Calculated properties

## Ru₂CoHf₃ (No. 123)
r2SCAN results
cell volume per atom: 16.6 Å³/atom

## CuBiCe₂S₅ (No. 62)
r2SCAN results
net spin moment: 0.22 μB per atom

## BiAuEuCa (No. 216)
r2SCAN+rVV10 results
net spin moment: 1.75 μB per atom

## BiInAu₄ (No. 63)
r2SCAN results
number of electrons in occupied 6s states per Bi atom: 1.9
normalized first moment of the occupied Bi 6s projected density of states about EF: -10.99 eV
number of electrons in occupied 6p states per Bi atom: 3.1
normalized first moment of the occupied Bi 6p projected density of states about EF: -3.69 eV